Compound	Case	Theory	Remark	net adsorbate charge (Bader partitioning of the electron density) [e]	Adsorption-induced work function shift Δφ [eV]	Highest harmonic wavenumber of the adsorbate [cm⁻¹]
WCl₆_ad on the Si termination of tetragonal WSi₂(112) already bearing H adatoms at an areal density of 7.2 nm⁻²	1.24 nm² cell	rev-vdW-DF2	the layer rearranges into a higher form than its reference, and a lower one may exist; a ligand has nearly left the adsorbed molecule	-1.27	0.56	386